Simulation summary

CsTi5O8 in Pm; r2SCAN; bulk modulus 108 GPa
CsAgZrSeS2 in P21/m; DD-RSH-CAM with spin-orbit coupling; calculated excess of the least direct gap over the band gap by DD-RSH-CAM 0.09 eV
NaGa2Mo6N9 in P-6; r2SCAN; volume 12 Å³/atom
DyRe4Al8 in I4/mmm, face: (0 0 1); a learned potential, on slabs that it relaxed and DFT didn't; mean surface energy of the equilibrium shape, from slabs that a learned potential relaxed and DFT didn't 1.87 J/m²; share of the equilibrium shape on its main form of face, from slabs that a learned potential relaxed and DFT didn't 34 %; flatness of the equilibrium shape, from slabs that a learned potential relaxed and DFT didn't 1.16; elongation of the equilibrium shape, from slabs that a learned potential relaxed and DFT didn't 1; sphericity of the equilibrium shape, from slabs that a learned potential relaxed and DFT didn't 0.97; share of the equilibrium shape on {001}, from slabs that a learned potential relaxed and DFT didn't 1 %
Co2ReO4(OH)3 in P-3, scheme: MBD-FI, parts: layers; HSE06+MBD-FI (on r²SCAN+U+rVV10's structures); exfoliation energy in HSE06+MBD-FI 7.9 meV/Å²
Ta12TlGe3C6Se6 in P-62m; r2SCAN; calculated band gap 0.0 eV
MgGaAlTe4 in I-4; r2SCAN; density 4.58 g/cm³; cohesive energy 3.12 eV/atom
KFeGe3O8 in P-1, neutral oxygen vacancy, O-rich; r²SCAN+U; formation energy 3.4 eV
Be2PN3 in Imm2; r²SCAN+rVV10; formation energy -1.2 eV/atom
GdAl31O48 in P1; r2SCAN (remark: the magnetic order is undecided); largest atomic moment 6.77 μB; magnetisation 0.12 T; lead of parallel spins over the best other order 0.0 meV per magnetic atom
RaSrTi2O6 in Pm-3m; r²SCAN+rVV10; volume 13 Å³/atom
SrBeF4 (strontium fluoroberyllate) in I41/amd; r2SCAN; formation energy -3.9 eV/atom
Ag2Pd7F18 in P21/c, (101) slab; r²SCAN+rVV10; surface energy 1.0 J/m2
Hf2Te in P4/nmm, (001) slab, slab: large; RPBE; adsorption energy of Cl by RPBE -0.30 eV
NaPt2Cu3 in P6/mmm, (10-10) slab; r2SCAN; adsorption energy of whole H2O in r2SCAN -0.51 eV
Mg2RhAgSb2 in P-4m2; r²SCAN+rVV10; formation energy -0.4 eV/atom